Simulation summary

P2O5 (Pnma) / r2SCAN+rVV10 / density: 2.71 g/cm³ / energy above competing phases: 36 meV/atom / cohesive energy: 5.18 eV/atom [experiment: P2O5 (hexagonal, R3c): cohesive energy = 4.9512 eV per atom (0 K); P2O5 (phase not stated): density = 2300 kg/m³ (298 K)]
Nb3Mo2C (P2_1/m) / DFT-r2SCAN / density: 8.79 g/cm³ / energy above competing phases: 67 meV/atom / cohesive energy: 6.65 eV/atom / states at Fermi level: 0.49 per eV per atom
RhIrS3 (P2_1/c) / r2SCAN+rVV10 / density: 8.30 g/cm³ / cohesive energy: 5.12 eV/atom
Hg2GeSiAs4 (I-4) / r2SCAN+rVV10 / density: 6.82 g/cm³ / energy above competing phases: 47 meV/atom / cohesive energy: 2.84 eV/atom / states at Fermi level: 0.00 per eV per atom
ScWGe2 (Cmmm) / DFT-r2SCAN / density: 8.99 g/cm³ / energy above competing phases: 48 meV/atom / cohesive energy: 5.34 eV/atom / states at Fermi level: 0.37 per eV per atom
YFeCo (Imma) / DFT-r2SCAN / density: 7.00 g/cm³ / energy above competing phases: 72 meV/atom / cohesive energy: 4.58 eV/atom / states at Fermi level: 0.51 per eV per atom
FeGeTe3 (Pmn2_1) / r2SCAN+rVV10 / density: 7.00 g/cm³ / energy above competing phases: 44 meV/atom / cohesive energy: 3.34 eV/atom
Y2Co2O7 (Fd-3m) / r2SCAN+U / density: 5.70 g/cm³ / energy above competing phases: 56 meV/atom
CuWNO6 (P-1) / r2SCAN+rVV10 / density: 5.60 g/cm³ / energy above competing phases: 38 meV/atom / cohesive energy: 5.10 eV/atom
BaFeSn (P-1) / DFT-r2SCAN / density: 5.71 g/cm³ / energy above competing phases: 63 meV/atom / cohesive energy: 3.82 eV/atom / states at Fermi level: 0.47 per eV per atom
VWNi2 (Pm) / DFT-r2SCAN / density: 11.76 g/cm³ / energy above competing phases: 60 meV/atom / cohesive energy: 5.61 eV/atom / states at Fermi level: 0.67 per eV per atom
RbLi(NO3)2 (R-3) / DFT-r2SCAN / density: 2.72 g/cm³ / energy above competing phases: 21 meV/atom / cohesive energy: 3.92 eV/atom
SrLaCuN2 (Cmce) / DFT-r2SCAN / density: 5.89 g/cm³ / energy above competing phases: -20 meV/atom / cohesive energy: 4.80 eV/atom
MgV2S4 (Fd-3m) / r2SCAN+rVV10 / density: 3.17 g/cm³ / energy above competing phases: 78 meV/atom / cohesive energy: 4.73 eV/atom / states at Fermi level: 0.31 per eV per atom
Na2NiTi6N9 (C2/m) / DFT-r2SCAN / density: 4.49 g/cm³ / energy above competing phases: 35 meV/atom / cohesive energy: 5.74 eV/atom
Ti2GeSi (P21/m) / DFT-r2SCAN / density: 5.32 g/cm³ / energy above competing phases: 15 meV/atom / cohesive energy: 5.19 eV/atom / states at Fermi level: 0.24 per eV per atom
CaCr6Sn (P2_1/m) / DFT-r2SCAN / density: 5.66 g/cm³ / energy above competing phases: 229 meV/atom / cohesive energy: 3.24 eV/atom / states at Fermi level: 0.17 per eV per atom
Y4TiSb5 (R-3m) / r2SCAN+rVV10 / density: 6.00 g/cm³ / energy above competing phases: 28 meV/atom / cohesive energy: 4.84 eV/atom / states at Fermi level: 0.18 per eV per atom
Ag3GaI4 (P2_1/m) / r2SCAN+rVV10 / density: 5.68 g/cm³ / energy above competing phases: 126 meV/atom / cohesive energy: 2.53 eV/atom
AgCuFeCrO4 (P2/m) / r2SCAN+U / density: 6.09 g/cm³ / energy above competing phases: 30 meV/atom
Mg7NiMn6O14 (R-3) / r2SCAN+U / density: 4.63 g/cm³
Sr3NiPt5 (R-3m) / DFT-r2SCAN / density: 12.30 g/cm³ / energy above competing phases: 62 meV/atom / cohesive energy: 5.04 eV/atom / states at Fermi level: 0.51 per eV per atom
KLiTl3Lu3Cd3ZnMn2S13 (P3m1) / DFT-r2SCAN / density: 5.46 g/cm³ / energy above competing phases: 31 meV/atom / cohesive energy: 3.95 eV/atom
InGaO2 (I4mm) / DFT-r2SCAN / density: 5.72 g/cm³ / energy above competing phases: 113 meV/atom / cohesive energy: 4.31 eV/atom